With HSE, we obtain for a defect pair of an O vacancy and substitutional Sr on the Hf site in monoclinic HfO$_2$ (space group P2$_1$/c, No. 14) (energetically preferred configuration in each charge state) (remark: the supercell may bias an open shell's anisotropy; not checked against measurements) a lowest principal value of the defect elastic dipole, q = -1, Fermi energy at the valence-band maximum (expansion positive) of 6.0 eV, an intermediate principal component of the defect elastic dipole in charge state -1, Fermi energy at the valence-band maximum, positive for a defect that expands the host of 10.8 eV and a P$_{max}$(q = -1, E$_F$ = E$_{VBM}$), largest eigenvalue of the elastic dipole tensor (positive = expansion) of 18.4 eV.
Calculations on a defect pair of a H interstitial defect and antisite Si on the C sublattice in 4H-SiC (energetically preferred configuration in each charge state) with r²SCAN (remark: not checked against measurements) yield a lowest principal value of the defect elastic dipole, q = +1, Fermi energy at the valence-band maximum (expansion positive) of 19.6 eV, an intermediate principal component of the defect elastic dipole in charge state +1, Fermi energy at the valence-band maximum, positive for a defect that expands the host of 23.8 eV and a P$_{max}$(q = +1, E$_F$ = E$_{VBM}$), largest eigenvalue of the elastic dipole tensor (positive = expansion) of 24.9 eV.
Calculations on F on O's site next to Mg on Si's site in alpha-quartz SiO2 (space group P3221) (in its lowest form at each charge) with HSE (remark: not checked against measurements) yield a lowest principal value of the defect elastic dipole, q = -1, Fermi energy at the valence-band maximum (expansion positive) of 1.1 eV, an intermediate principal component of the defect elastic dipole in charge state -1, Fermi energy at the valence-band maximum, positive for a defect that expands the host of 2.3 eV and a P$_{max}$(q = -1, E$_F$ = E$_{VBM}$), largest eigenvalue of the elastic dipole tensor (positive = expansion) of 7.9 eV.
Calculations on a defect pair of a F interstitial defect and Au on a lattice site in Si (energetically preferred configuration in each charge state) with r²SCAN (remark: the spin is unsure) yield a lowest eigenvalue of the elastic dipole tensor in charge state 0 (positive for lattice expansion) of 4.7 eV, a middle principal value of the elastic dipole tensor P$_{ij}$ at q = 0 (positive = expands the crystal) of 5.5 eV and a P$_1$ in the 0 charge state (elastic dipole principal values ordered P$_1$ ≥ P$_2$ ≥ P$_3$, positive for dilatation of the crystal) of 19.0 eV.
Calculations on Hf on Ga's site in CuAu-I ordered InGaAs2 (space group P-4m2) (an ordered alloy, in its lowest form at each charge) with r²SCAN (remark: not checked against measurements) yield a lowest principal value of the defect elastic dipole, q = +1, Fermi energy at the valence-band maximum (expansion positive) of 2.5 eV, an intermediate principal component of the defect elastic dipole in charge state +1, Fermi energy at the valence-band maximum, positive for a defect that expands the host of 6.5 eV and a P$_{max}$(q = +1, E$_F$ = E$_{VBM}$), largest eigenvalue of the elastic dipole tensor (positive = expansion) of 6.5 eV.
Calculations on Ga on Sc's site next to a vacancy of Sc in cubic Sc2O3 (space group Ia-3) (in the lowest form on its migration path) with HSE (remark: a rival form or path lies close; not checked against measurements) yield a lowest principal value of the defect elastic dipole, q = -3, Fermi energy at the valence-band maximum (expansion positive) of 4.8 eV, an intermediate principal component of the defect elastic dipole in charge state -3, Fermi energy at the valence-band maximum, positive for a defect that expands the host of 5.5 eV and a P$_{max}$(q = -3, E$_F$ = E$_{VBM}$), largest eigenvalue of the elastic dipole tensor (positive = expansion) of 10.9 eV.
With HSE, we obtain for a defect pair of substitutional Li on the Al site and substitutional Be on the Al site in Al1 N1 (energetically preferred configuration in each charge state) (remark: the pair may not be bound; not checked against measurements) a lowest principal value of the defect elastic dipole, q = -2, Fermi energy at the valence-band maximum (expansion positive) of -12.0 eV, an intermediate principal component of the defect elastic dipole in charge state -2, Fermi energy at the valence-band maximum, positive for a defect that expands the host of 7.2 eV and a P$_{max}$(q = -2, E$_F$ = E$_{VBM}$), largest eigenvalue of the elastic dipole tensor (positive = expansion) of 8.3 eV.
Calculations on a defect pair of substitutional Mg on the Zr site and substitutional C on the O site in monoclinic ZrO$_2$ (energetically preferred configuration in each charge state) with HSE (remark: not checked against measurements) yield a lowest principal value of the defect elastic dipole, q = +4, Fermi energy at the valence-band maximum (expansion positive) of 7.9 eV, an intermediate principal component of the defect elastic dipole in charge state +4, Fermi energy at the valence-band maximum, positive for a defect that expands the host of 15.9 eV and a P$_{max}$(q = +4, E$_F$ = E$_{VBM}$), largest eigenvalue of the elastic dipole tensor (positive = expansion) of 26.6 eV.
With HSE, we obtain for a defect pair of a H interstitial defect and substitutional Hf on the Al site in α-Al$_2$O$_3$ (energetically preferred configuration in each charge state) (remark: the pair may not be bound; not checked against measurements) a lowest principal value of the defect elastic dipole, q = +2, Fermi energy at the valence-band maximum (expansion positive) of 14.0 eV, an intermediate principal component of the defect elastic dipole in charge state +2, Fermi energy at the valence-band maximum, positive for a defect that expands the host of 20.9 eV and a P$_{max}$(q = +2, E$_F$ = E$_{VBM}$), largest eigenvalue of the elastic dipole tensor (positive = expansion) of 43.1 eV.
Calculations on a defect pair of substitutional C on the O site and substitutional Be on the Ga site in β-Ga$_2$O$_3$ (space group C2/m, No. 12) (energetically preferred configuration in each charge state) with HSE (remark: not checked against measurements) yield a lowest principal value of the defect elastic dipole, q = +3, Fermi energy at the valence-band maximum (expansion positive) of -2.9 eV, an intermediate principal component of the defect elastic dipole in charge state +3, Fermi energy at the valence-band maximum, positive for a defect that expands the host of 6.3 eV and a P$_{max}$(q = +3, E$_F$ = E$_{VBM}$), largest eigenvalue of the elastic dipole tensor (positive = expansion) of 22.8 eV.
Calculations on interstitial C in ZrSiO4 (space group I41/amd) (in the lowest form on its migration path) with HSE (remark: a rival form or path lies close; not checked against measurements) yield a lowest principal value of the defect elastic dipole, q = -2, Fermi energy at the valence-band maximum (expansion positive) of 11.6 eV, an intermediate principal component of the defect elastic dipole in charge state -2, Fermi energy at the valence-band maximum, positive for a defect that expands the host of 16.0 eV and a P$_{max}$(q = -2, E$_F$ = E$_{VBM}$), largest eigenvalue of the elastic dipole tensor (positive = expansion) of 23.4 eV.
With HSE, we obtain for a defect pair of substitutional Ti on the Hf site and substitutional N on the O site in zircon-type HfSiO$_4$ (energetically preferred configuration in each charge state) (remark: not checked against measurements) a lowest principal value of the defect elastic dipole, q = +1, Fermi energy at the valence-band maximum (expansion positive) of -9.1 eV, an intermediate principal component of the defect elastic dipole in charge state +1, Fermi energy at the valence-band maximum, positive for a defect that expands the host of -3.8 eV and a P$_{max}$(q = +1, E$_F$ = E$_{VBM}$), largest eigenvalue of the elastic dipole tensor (positive = expansion) of 1.1 eV.